Simulation summary

CoIrPdNi5Si8 (Pm) | GFN1-xTB (tight binding) | E_mix (ref. CoPd2Ni5Si8 and CoIr2Ni5Si8, both Pm): -3.682 meV per atom